DFT results

With PET-MAD, on structures that it relaxed and DFT didn't, we obtain for the (11-21) surface of Y3PdAg2In3 (P-62m) (remark: on the YAg side of (11−21), nearest to Y) an activation energy for N2* dissociation (ML potential energies and geometries) of 0.84 eV and a transition-state energy ETS for dissociative adsorption of N2 (ML force field for both relaxation and energies) of -0.17 eV.